Simulation summary

1. Mg4S2SeTe (P4mm): PET-MAD-S 1.6 (machine-learned potential) (remark: without LO-TO splitting) highest Γ-point phonon frequency 333 cm⁻¹
2. Ta5Rh (P4/mmm), -1% biaxial strain parallel to (001): DFT-HSE06 (remark: without LO-TO splitting) highest Γ-point phonon frequency 197 cm⁻¹
3. WMoSn (I4/mmm), +1% (001) biaxial strain, out-of-plane dimension fixed: CHGNet 0.3.0 (machine-learned potential) (remark: doubtful: it relaxed to a cell whose proportions differ from the given one's by over 8%; without LO-TO splitting) highest Γ-point phonon frequency 177 cm⁻¹
4. Al2TaC3 (P-3m1), +1% biaxial strain in the (10-10) plane: DFT-PBEsol (remark: without LO-TO splitting) highest Γ-point phonon frequency 663 cm⁻¹
5. HfMoCu (P4/nmm): DFT-HSE06 (remark: without LO-TO splitting) highest Γ-point phonon frequency 293 cm⁻¹
6. TiSi (P63/mmc): HISS (remark: without LO-TO splitting) highest Γ-point phonon frequency 451 cm⁻¹
7. In2Al4N5P (P3m1): DFT-PBEsol (remark: without LO-TO splitting) highest Γ-point phonon frequency 779 cm⁻¹
8. ScSbSe (P4/nmm), +4.5% uniaxial strain along [001]: DFT-r2SCAN (remark: without LO-TO splitting) highest Γ-point phonon frequency 250 cm⁻¹
9. Cr4Ru (I4/m), +2% biaxial strain parallel to (001): DFT-HSE06 (remark: without LO-TO splitting) highest Γ-point phonon frequency 322 cm⁻¹
10. fluorite-type PtGa2 (Fm-3m), +1% uniaxial strain along [001]: DFT-r2SCAN (remark: without LO-TO splitting) highest Γ-point phonon frequency 169 cm⁻¹
11. LaAuOS (Cmme): DFT-PBEsol (remark: without LO-TO splitting) highest Γ-point phonon frequency 443 cm⁻¹
12. NbRh5 (Cmmm), +2.4% biaxial strain parallel to (001): PET-OMAD-S (machine-learned potential) (remark: without LO-TO splitting) highest Γ-point phonon frequency 224 cm⁻¹
13. Sc3ZnAl2 (P4/mmm): DFT-r2SCAN (remark: without LO-TO splitting) highest Γ-point phonon frequency 291 cm⁻¹
14. InScGe2O7 (C2), on the lattice of YScGe2O7: DFT-r2SCAN (remark: without LO-TO splitting) highest Γ-point phonon frequency 982 cm⁻¹
15. MoPt2-type VNi2, -1.6% biaxial strain parallel to (010): MEAM (force field) (remark: doubtful: it relaxed to a cell whose proportions differ from the given one's by over 8%; without LO-TO splitting) highest Γ-point phonon frequency 441 cm⁻¹
16. Rb2LiYI6 (Fm-3m), same cell size and shape as Cs2LiYI6: SevenNet-0 (machine-learned potential) (remark: without LO-TO splitting) highest Γ-point phonon frequency 149 cm⁻¹